RuSi2 (Fm-3m) | SCAN | calculated band gap 0.00 eV
LiNaSe2 (P6_3/mmc) | LDA | calculated band gap 0.22 eV